Calculated properties

crystal & symmetry & system & method & remark & result \\
\hline
Al$_{3}$Sc(111)/O-terminated α-quartz SiO$_{2}$(0001) coincidence interface with Mn substituted on Sc sites & - & one solute atom per 0.87 nm², matched at 3:4 surface cells, rotated by 30°, SiO2 strained by 1.7% and 1.7% & RPBE & the same calculation in r2SCAN missed its lab check; an idealized interface, with no sites tried inside the SiO2; the partner has distorted; a lower structure may exist; the conductor would break within itself first; the fracture surfaces are metastable; the bare oxygen-rich face may have a lower form & Rice-Wang ΔW$_{sep}$ per solute, solute retained on the cleaved Al$_{3}$Sc surface (< 0 embrittling) -0.45 eV \\
molybdenum (Mo) & No. 229 & solute W on the (110) surface, unreconstructed, with the step along [1-11], on the vicinal (5 4 -1) surface with terraces 11.5 Å wide, one W per 8.1 Å of step, with W attached to the step as an adatom & PBEsol & - & height relative to the unrelaxed step edge -0.32 Å; lateral distance from the unrelaxed step edge (positive towards the lower terrace) 2.43 Å; d$_{min}$(W-Mo) 2.39 Å \\
bare Ru(0001) & - & (cyclopentadienyl)tris(dimethylamido)hafnium adsorbed on a full inhibitor layer of methanesulfonic acid (bound by MeSO3H → CH3SO3* + ½ H2; 5.7 per nm²), 1.57 nm² cell & transition-state theory on optB88-vdW//r2SCAN+rVV10 & not checked against measurements; with estimated vibrations & Arrhenius activation energy of molecular desorption at 250 °C 0.80 eV; log10 of the molecular desorption rate constant in s⁻¹ at 150 °C 9.5; log10 of the molecular desorption rate constant in s⁻¹ at 250 °C 11.4; log10 of the molecular desorption rate constant in s⁻¹ at 350 °C 12.6 \\
indium gallium zinc oxide (InGaZnO$_{4}$) & No. 10 & zinc-on-gallium antisite defect, Ga and Zn ordered in rows, charge 0, spin 1/2, about Cs symmetry, nucleus: O with 1 Zn at 2.00 Å and 3 In at 2.16 to 2.17 Å, 2.89 Å from the atom with the most spin, mean of 2 alike & PBEsol on HSE06 geometries & - & isotropic hyperfine parameter a for ¹⁷O -5.91 MHz; uniaxial hyperfine constant b of the oxygen-17 nucleus (A∥ = a + 2b) -8.30 MHz; atomic spin population (Voronoi partitioning) 0.052 electrons \\